First-principles data

DFT (LDA) predicts that a Li dopant on a Fe site (Li_Fe) in a sheet of Fe1 S1 (Li doping level: 25%) has a WF of 5.02 eV.